Calculated properties

ZnMnSiO5 [No. 2], neutral silicon vacancy defect, supercell of 32 atoms by r²SCAN (remark: not the ground state; doubtful) -> net spin moment of the cell 8 μB, largest spin moment on one atom 2.321 μB
Sc6ZnSe5 [No. 12], neutral scandium vacancy defect (site 2 of 2), supercell of 36 atoms by r²SCAN -> mean outward shift of the defect site's first shell of neighbours -0.013 Å, largest shift of a host atom 0.095 Å